Calculated properties

Formula	Space group	System	Functional	Result
KNa2O4V	-	(100) thin film, about 14 Å thick, orientation given in the ordered crystal's axes, with sulfur in place of the outermost oxygen	vdW-DF3-opt2	conduction band minimum below the vacuum level 4.49 eV
delafossite silver indium oxide	-	substitutional Ru impurity at the Ag site (Ru_Ag), 1 out of 7	WC	total spin magnetic moment of the cell 3.074 μB; largest atomic spin magnetic moment 2.352 μB
Ti5VRh6	Immm	-	PET-OMat-S (machine-learned potential)	isotropic shear modulus μ (Hill approximation) 70.25 GPa; aggregate Young's modulus Y (VRH) 187.4 GPa; isotropic Poisson ratio (VRH) 0.334; longitudinal wave velocity of the polycrystalline aggregate 5.754 km s⁻¹; shear sound speed (polycrystalline) 2.874 km s⁻¹; elastic Debye temperature θD 391.2 K
BaCa2Mg	P4/mmm	-	DFT (PBEsol)	elastic modulus C13 14.36 GPa; elastic modulus C33 25.28 GPa; elastic modulus C44 13.61 GPa; isotropic Poisson ratio (VRH) 0.249; longitudinal wave velocity of the polycrystalline aggregate 3.397 km s⁻¹; shear sound speed (polycrystalline) 1.962 km s⁻¹
AsNi23Si8	P4/mmm	-	DFT (PBEsol)	density of states N(E) averaged over approximately EF ± 0.4 eV 0.579 states/eV per atom
MoSe4Ti	Cm	nanosheet, 4L	rVV10	density of states N(E) averaged over approximately EF ± 0.2 eV 0.646 states/eV per atom
HfNi2Si2	I4/mmm	Cu substituting for Ni, 10% Cu	DFT (r2SCAN)	unit cell dimension a 3.722 Å; c-axis length 9.677 Å; average bond length at the dopant site (4 nearest neighbors) 2.296 Å; ΔV/V (per-atom volumes) 0.450 %
ScNiC2	P4/nmm	(100) surface, 10.0 Å film	DFT (r2SCAN)	surface energy per unit area 2.21 J/m²